ordered Hf<sub>0.5</sub>Zr<sub>0.5</sub>O<sub>2</sub> (Pc, #7), Sc–vacancy complex (Sc<sub>Hf</sub>–Va<sub>O</sub>), polar orthorhombic phase, Hf and Zr in alternate (001) planes, charge +2, spin 1/2, on the O site with 2 Hf and 1 Zr at a mean 2.11 Å, about C1 symmetry, nucleus: O with 1 Hf at 2.09 Å and 2 Zr at 2.10 to 2.16 Å, 2.6 Å from the atom with the most spin / r2SCAN on HSE06 geometries / oxygen-17 quadrupole coupling constant (QCC) 1.14 MHz / Voronoi spin population of the atom 0.046 electrons
orthorhombic HfO<sub>2</sub> (Pca2<sub>1</sub>, #29), La–Ta complex (La<sub>Hf</sub>–Ta<sub>Hf</sub>), charge +1, spin 1/2, about C1 symmetry, nucleus: O with 3 Hf at 2.03 to 2.15 Å, 4.54 Å from the atom with the most spin / r2SCAN on HSE06 geometries (remark: a lower, rearranged state exists; the electron may be partly the host's own) / oxygen-17 quadrupole coupling constant (QCC) 1.30 MHz / Voronoi spin population of the atom 0.030 electrons